Calculations on the first transition state in the aqueous cleavage of the Ga-N bond of Ga(OH)2(H2O)-NHGa(OH)2(H2O) (a cluster model of GaN) by HBr (3 further explicit waters, etchant at 1 mol/L, its parts already together, a path on which the metal first binds the new group; at this point: Ga-Br forms) with ωB97M-V/SMD//B3LYP-D4 yield a WBI(Ga–Br, forming) of 0.22.